DFT results

formula  symmetry  system  method  result
Cs2PbGe  I-4c2  -  r2SCAN  average volume per atom 44.3 Å3/atom
TiPdPb  I-4c2  -  r2SCAN  E_form -0.28 eV/atom
Ba2Pd  P-3m1  -  r2SCAN  ρ_calc 4.52 g/cc; E_hull (compound itself excluded from the hull) -19 meV atom⁻¹; cohesive energy per atom 3.18 eV/atom; DOS at the Fermi level 0.46 per eV per atom
Cu4CdZnSn2S8  No. 111  -  phonons at Γ and the response to a field (r2SCAN)  ε_static as supplied to AMSET 12.5; effective POP energy 33 meV
scandium vanadium oxide (ScVO3)  No. 62  -  HSE06  calculated E_gap 2.71 eV
copper titanium niobium oxide (Cu2Ti5Nb4O21)  No. 5  -  HSE06  calculated direct band gap 2.33 eV; calculated fundamental gap including spin–orbit effects 2.18 eV; ρ_calc 4.42 g/cc; E_hull (compound itself excluded from the hull) 81 meV atom⁻¹
intermetallic Rb2TlGaSn4  No. 9  temperature: 300  r2SCAN  c-axis lattice thermal conductivity at 300 K from the Boltzmann transport equation with r2SCAN 0.52 W/m-K
DyZnGa  P63mc  -  PBEsol  phonon-limited electrical resistivity at 300 K in the lowest-resistivity direction 14.06 μΩ·cm; ratio of the resistivity along the least conductive direction to that along the most conductive 3.82; phonon-limited electrical resistivity at 77 K from the Ziman formula 3.21 μΩ·cm; temperature coefficient of the phonon-limited resistivity at 300 K 0.355 % per K; Drude relaxation time at 300 K 37.3 fs; ħω_p (PBEsol) 2.65 eV
Cd2AsI  I-42d  temperature: 300  HSE06+D3  lattice thermal conductivity (LTC) along the highest-LTC direction, HSE06-BTE, 300 K 0.88 W/m-K; Tr(κ_L)/3 of the isotope-pure crystal at 300 K from the phonon Boltzmann equation with HSE06 0.84 W/m-K; τ_4ph⁻¹/τ_tot⁻¹ for heat-carrying phonons at T = 300 K (HSE06, Boltzmann equation) 39.1 %; cutoff MFP giving half of the total lattice thermal conductivity at 300 K by the BTE with the HSE06 hybrid functional 21.4 nm; lattice thermal conductivity κ_a at 300 K (Boltzmann transport, HSE06 hybrid functional) 0.83 W/m-K; HSE06-BTE κ_l ∥ b at 300 K 0.83 W/m-K
intermetallic Ni4Bi3  No. 63  -  r2SCAN+rVV10  average volume per atom 17.3 Å3/atom
WMoO6  P21/c  -  r2SCAN+U  ρ_calc 5.82 g/cc; E_hull (compound itself excluded from the hull) 4 meV atom⁻¹
ordered TlSe0.5S0.5  No. 69  (0 1 0) face  r2SCAN+rVV10  specific surface energy 0.31 J/m²